Simulation summary

crystal, functional, remark, result
"Li2S (111)/AlP (111)A, coincidence cell 2", r2SCAN+rVV10 with HSE06 band edges, -, band offset VBM(Li2S) − VBM(AlP) -1.38 eV; band offset CBM(Li2S) − CBM(AlP) 0.679 eV
CaNb2O4 (100)/YCuO2 (11-20), r2SCAN+rVV10 with HSE06 band edges, -, band offset VBM(CaNb2O4) − VBM(YCuO2) 2.13 eV; band offset CBM(CaNb2O4) − CBM(YCuO2) 0.290 eV
"R-3m B6P(10-11) on P21/m HfS3(001), fit 2", r2SCAN+rVV10 with HSE06 band edges, -, band offset VBM(B6P) − VBM(HfS3) -0.372 eV; band offset CBM(B6P) − CBM(HfS3) 0.893 eV
Sc2Te3 (001)/NdPdBi (110), r2SCAN+rVV10 with HSE06 band edges, 4f levels left out, band offset VBM(Sc2Te3) − VBM(NdPdBi) -0.395 eV; band offset CBM(Sc2Te3) − CBM(NdPdBi) -0.279 eV
PbS (111)/rhombohedral Al2O3 (0001), r2SCAN+rVV10 with HSE06 band edges, -, band offset VBM(PbS) − VBM(Al2O3) 3.93 eV; band offset CBM(PbS) − CBM(Al2O3) -3.83 eV
CeO2 (111)/rhombohedral MoS2 (0001), r2SCAN+rVV10 with HSE06 band edges, -, band offset VBM(CeO2) − VBM(MoS2) -1.79 eV; band offset CBM(CeO2) − CBM(MoS2) 0.277 eV
"RuP2 (010)/Ba2ZnO3 (010), coincidence cell 3", r2SCAN+rVV10 with HSE06 band edges, -, band offset VBM(RuP2) − VBM(Ba2ZnO3) -0.315 eV; band offset CBM(RuP2) − CBM(Ba2ZnO3) -3.74 eV
CdP2 (100)/BP (110), r2SCAN+rVV10 with HSE06 band edges, -, band offset VBM(CdP2) − VBM(BP) -0.0430 eV; band offset CBM(CdP2) − CBM(BP) 0.124 eV
Pb2ZrTiO6 (110) [perovskite (100)]/MgO (100), r2SCAN+rVV10 with HSE06 band edges, -, band offset VBM(Pb2ZrTiO6) − VBM(MgO) 0.771 eV
"P-3m1 La2O2Se(0001) on P63/mmc LaSeF(0001), fit 3", r2SCAN+rVV10 with HSE06 band edges, -, band offset VBM(La2O2Se) − VBM(LaSeF) 0.772 eV; band offset CBM(La2O2Se) − CBM(LaSeF) 1.59 eV
Ba2ZnN2 (001)/BaCl2 (100), r2SCAN+rVV10 with HSE06 band edges, -, band offset VBM(Ba2ZnN2) − VBM(BaCl2) 5.49 eV; band offset CBM(Ba2ZnN2) − CBM(BaCl2) 0.421 eV
ZnGeP2 (100)/Cu2ZnSnS4 (100), r2SCAN+rVV10 with HSE06 band edges, -, band offset VBM(ZnGeP2) − VBM(Cu2ZnSnS4) 0.00627 eV; band offset CBM(ZnGeP2) − CBM(Cu2ZnSnS4) 0.544 eV